DFT results

tungsten interstitial in amorphous TiO2, Fermi level at mid-gap by HSE06 on r2SCAN geometries (remark: not checked against measurements; a learned potential made the glass) -> stable charge state q 6 e
tungsten interstitial in amorphous SiO2, Fermi level at mid-gap by PBEsol on r2SCAN geometries (remark: not checked against measurements; a learned potential made the glass; no lower charge was tried; this method may prefer other sites) -> stable charge state q 0.00 e
cubic GaP (F-43m, #216), Si_P at the P core of the 90° Shockley partial dislocation, Burgers vector 1/6⟨112⟩, line along ⟨110⟩, glide plane (111), core structure: glide set, with the double-period reconstruction, one defect per 15.4 Å of line by HSE06 on r2SCAN geometries (remark: not checked against measurements) -> equilibrium charge state q at the dislocation core for EF = E_VBM + Eg/2 -1 e, lowest-formation-energy charge state in the bulk crystal, EF at midgap -1 e, bulk defect level (0/-1) above Ev 0.14 eV
extra Cd atom in porous organosilicate glass (SiCOH) with two methyl groups to three Si, Fermi level at mid-gap by DD-PBE0 on r2SCAN geometries (remark: not checked against measurements; the glass is a bond-switching model; no lower charge was tried) -> stable charge state q 0.00 e
indium interstitial in amorphous La2O3, Fermi level at mid-gap by PBEsol on r2SCAN geometries (remark: not checked against measurements; a learned potential made the glass; this method may prefer other sites) -> stable charge state q 1 e
an extra In atom in amorphous In2O3, Fermi level at mid-gap by PBEsol on r2SCAN geometries (remark: not checked against measurements; a learned potential made the glass) -> stable charge state q 3 e
silver interstitial in amorphous InGaZnO4, Fermi level at mid-gap by DFT-r2SCAN (remark: not checked against measurements; a learned potential made the glass) -> stable charge state q 1 e
single Co impurity atom in glassy SiOₓ with x = 1.5, Fermi level at mid-gap by PBEsol on r2SCAN geometries (remark: not checked against measurements; the glass is a bond-switching model; no lower charge was tried) -> stable charge state q -1 e
Si (Fd-3m), Re on Si's site at the Lomer edge dislocation, Burgers vector 1/2⟨110⟩, line along ⟨110⟩, glide plane (001), core structure: 5/7 ring, one defect per 15.4 Å of line by HSE06 on r2SCAN geometries (remark: not checked against measurements; the crystal between the cell's cores is strongly sheared) -> equilibrium charge state q at the dislocation core for EF = E_VBM + Eg/2 -1 e, lowest-formation-energy charge state in the bulk crystal, EF at midgap -1 e, (0/-1) transition level above the bulk valence band maximum for the defect at the dislocation core 0.44 eV, bulk defect level (0/-1) above Ev 0.48 eV
cobalt interstitial in amorphous HfAl2O5, Fermi level at mid-gap by r2SCAN+rVV10 on r2SCAN geometries (remark: not checked against measurements; a learned potential made the glass) -> stable charge state q 2 e
calcium interstitial in amorphous Zr2Al2O7, Fermi level at mid-gap by DFT-r2SCAN (remark: not checked against measurements; a learned potential made the glass) -> stable charge state q 2 e
cubic AlSb (F-43m, #216), Ga_Al at the Sb core of the 90° Shockley partial dislocation, Burgers vector 1/6⟨112⟩, line along ⟨110⟩, glide plane (111), core structure: glide set, with the double-period reconstruction, one defect per 17.5 Å of line by HSE06 on r2SCAN geometries (remark: not checked against measurements) -> equilibrium charge state q at the dislocation core for EF = E_VBM + Eg/2 0.00 e, lowest-formation-energy charge state in the bulk crystal, EF at midgap 0.00 e, (0/-2) transition level above the bulk valence band maximum for the defect at the dislocation core 0.90 eV